Nb<sub>2</sub>WMoSe<sub>8</sub> (space group P-6m2), point defect Ta<sub>Nb</sub>, 1 in 6
functional: r²SCAN+D3(BJ)
density of states within about 0.4 eV of the Fermi energy: 0.386 states/eV per atom

HfNbS<sub>2</sub>Te<sub>2</sub> (space group P2/m)
functional: PET-MAD-S 1.6 (machine-learned potential)
remark: doubtful: it includes the strain energy of another functional's geometry
heat of formation: -1.12 eV per atom

MoPd3Se8 (space group R-3)
functional: AM05
remark: doubtful: it includes the strain energy of another functional's geometry
heat of formation: -0.29 eV per atom

silver antimony sulfide(100) surface (space group Pnma), 12.3 Å film
functional: r²SCAN+D3(BJ)-ATM+SOC
remark: doubtful: it includes the strain energy of another functional's geometry
surface energy per unit area: 0.49 J/m2

SnGe<sub>3</sub>(110) surface (space group Imm2), 11.9 Å film, hydrogen-capped
functional: PBEsol
calculated energy band gap: 0.46 eV

Sc<sub>6</sub>Al<sub>2</sub>N (space group Fm-3m), point defect Ga<sub>Al</sub>, 1 in 8
functional: LDA
remark: doubtful: it includes the strain energy of another functional's geometry
energy of substitution: -0.38 eV

Fr<sub>2</sub>AgBiCl<sub>6</sub> (space group Fm-3m), point defect Vac<sub>Cl</sub><sup>0</sup>, 30-atom cell
functional: r²SCAN+D4
total spin moment per cell: 1 μB
largest local spin magnetic moment μ<sub>spin</sub>: 0.349 μB

Sn<sub>4</sub>S<sub>5</sub> (space group I4/m)
functional: MS-B86bl
remark: doubtful: it includes the strain energy of another functional's geometry
heat of formation: -0.25 eV per atom

Sc<sub>2</sub>PdAg (space group P4/mmm)
functional: r2SCAN
average volume per atom: 18.9 A^3/atom

LiCNS (space group Pnma), (010) surface, 7.3 Å film
functional: r²SCAN+D3(BJ)-ATM
remark: doubtful: the cells may differ in a second way, such as a distortion that only some of them made, so their differences needn't come from the stated change
E<sub>vac</sub> − E<sub>CBM</sub>: 1.92 eV

TaW<sub>2</sub>Mo<sub>4</sub>(110) surface (space group I4mm), 8.9 Å film
functional: HSE06
remark: doubtful
density of states within about 0.2 eV of the Fermi energy: 0.640 states/eV per atom

Mg<sub>2</sub>NbN<sub>3</sub> (space group C2/c)
functional: r2SCAN
heat of formation: -1.30 eV per atom